Simulation summary

monoclinic PdSeO$_3$ (palladium selenite) in C2/m was studied in r2SCAN+rVV10, where its theoretical density equals 5.34 g cm⁻³, its decomposition energy (negative if stable) equals 7 meV atom⁻¹ and its energy of cohesion equals 3.84 eV/atom. Within r²SCAN, CoAl4 in Imma is found to have a theoretical density of 3.64 g cm⁻³, a decomposition energy (negative if stable) of 49 meV atom⁻¹, an energy of cohesion of 4.07 eV/atom and a DOS at E$_F$ of 0.28 per eV per atom. orthorhombic C$_4$N$_6$ in Cmce was studied in r2SCAN+rVV10, where its theoretical density equals 1.65 g cm⁻³, its decomposition energy (negative if stable) equals 712 meV atom⁻¹ and its energy of cohesion equals 5.28 eV/atom. monoclinic Sc$_5$SiSe$_5$ in C2/m was studied in r²SCAN, where its theoretical density equals 4.44 g cm⁻³, its decomposition energy (negative if stable) equals 1 meV atom⁻¹, its energy of cohesion equals 5.16 eV/atom and its DOS at E$_F$ equals 0.23 per eV per atom. Within r2SCANh, monoclinic Ag$_4$Ga$_3$Al(SO$_4$)$_8$ in C2/m is found to have a theoretical density of 4.06 g cm⁻³ and a decomposition energy (negative if stable) of 1 meV atom⁻¹. Within r²SCAN, zinc-blende cadmium selenide in F$\bar{4}$3m is found to have a theoretical density of 5.51 g cm⁻³ and an energy of cohesion of 2.56 eV/atom. In experiments on it, the density is 5.74 g/cm³ (zincblende, 300 K). In experiments on CdSe (P63mc), the cohesive energy is 2.46 eV per atom (Born-Haber cycle). monoclinic MnRh$_2$Te$_4$ in C2/m was studied in r2SCAN+rVV10, where its theoretical density equals 7.60 g cm⁻³, its decomposition energy (negative if stable) equals 104 meV atom⁻¹, its energy of cohesion equals 3.97 eV/atom and its DOS at E$_F$ equals 0.42 per eV per atom. rhombohedral NaBiS$_2$ (sodium bismuth sulfide) in R$\bar{3}$m was studied in r2SCAN+rVV10, where its theoretical density equals 5.23 g cm⁻³, its decomposition energy (negative if stable) equals -95 meV atom⁻¹ and its energy of cohesion equals 3.35 eV/atom. TiGeO4 in Cmmm was studied in r2SCAN+rVV10, where its theoretical density equals 5.20 g cm⁻³, its decomposition energy (negative if stable) equals 13 meV atom⁻¹ and its energy of cohesion equals 6.02 eV/atom. rhombohedral YHfN$_2$ in R$\bar{3}$m was studied in GGA-PBEsol, where its theoretical density equals 9.72 g cm⁻³, its decomposition energy (negative if stable) equals -19 meV atom⁻¹ and its DOS at E$_F$ equals 0.22 per eV per atom. monoclinic Ba$_7$Ir$_6$O$_{19}$ in C2/m was studied in r²SCAN, where its theoretical density equals 8.65 g cm⁻³, its decomposition energy (negative if stable) equals 1 meV atom⁻¹ and its energy of cohesion equals 5.37 eV/atom. Within r²SCAN, monoclinic LiIrO$_4$ in P2$_1$/c is found to have a theoretical density of 6.98 g cm⁻³, a decomposition energy (negative if stable) of 123 meV atom⁻¹, an energy of cohesion of 4.30 eV/atom and a DOS at E$_F$ of 0.33 per eV per atom.